{"formula": "CdAlInS2Te2", "sg": "C2", "xc": "DFT-LDA", "theoretical direct gap E_g,dir [eV]": 0.971}
{"formula": "Sn2Ta2O7", "sg": "C2/m", "case": "+1% biaxial strain parallel to (001)", "xc": "DFT-LDA", "theoretical direct gap E_g,dir [eV]": 2.013}
{"formula": "Sn", "sg": "Cmcm", "case": "-1.5% biaxial strain parallel to (001)", "xc": "HSE", "theoretical direct gap E_g,dir [eV]": 0.462, "E_strained − E_unstrained [meV/atom]": 4.898, "average in-plane normal stress (+ tensile, − compressive) [GPa]": -1.407, "experiment": "unstrained Sn (α (gray tin), Fd-3m): band gap 0.0 eV (zero-gap)"}
{"formula": "AlB2N2As", "sg": "P3m1", "xc": "rSCAN", "remark": "doubtful: the gap is so narrow that the bands may be crossed or inverted", "theoretical direct gap E_g,dir [eV]": 0.126}
{"formula": "RaSrSTe", "sg": "R3m", "case": "using the BaSrSTe cell parameters", "xc": "r2SCAN+rVV10", "theoretical direct gap E_g,dir [eV]": 2.378}
{"formula": "KBiHf2O6", "sg": "R3", "xc": "revTPSS", "theoretical direct gap E_g,dir [eV]": 3.821}
{"formula": "RbBrCl2", "sg": "R-3m", "case": "-2% biaxial strain in the (0001) plane", "xc": "RS-DDH", "theoretical direct gap E_g,dir [eV]": 5.257}
{"formula": "Rb2TaNbO6", "sg": "Imm2", "case": "[010]–[100] shear strain: +2.25%", "xc": "HSE", "theoretical direct gap E_g,dir [eV]": 3.851, "E_strained − E_unstrained [meV/atom]": 2.260, "shear stress component [GPa]": 2.390}
{"formula": "C8H7BrO2", "sg": "P-1", "case": "+2% biaxial strain parallel to (001)", "xc": "TPSSh", "theoretical direct gap E_g,dir [eV]": 3.266}
{"formula": "TiP2O6F2", "sg": "P-3m1", "xc": "evGW0@r2SCAN", "theoretical direct gap E_g,dir [eV]": 5.640}
{"formula": "Hg3MgS4", "sg": "Amm2", "case": "[001]–[010] shear strain: +3.6%", "xc": "HSE12", "theoretical direct gap E_g,dir [eV]": 1.431}
{"formula": "C18H16Cl2N4Pd", "sg": "P-1", "case": "pressure: 2 GPa", "xc": "DD-r2SCANH", "theoretical direct gap E_g,dir [eV]": 5.453}
{"formula": "Ga5Al3P6As2", "sg": "Cm", "xc": "HSE", "theoretical direct gap E_g,dir [eV]": 2.446}
{"formula": "Mg5Hg2Se3Te4", "sg": "R3m", "xc": "r2SCAN-L", "theoretical direct gap E_g,dir [eV]": 0.819}
{"formula": "BiPO4", "sg": "I4_1/amd", "xc": "EV93", "theoretical direct gap E_g,dir [eV]": 5.025}
{"formula": "MgLa2SiO6", "sg": "R-3", "case": "-1.2% biaxial strain parallel to (0001)", "xc": "SCAN", "theoretical direct gap E_g,dir [eV]": 4.712}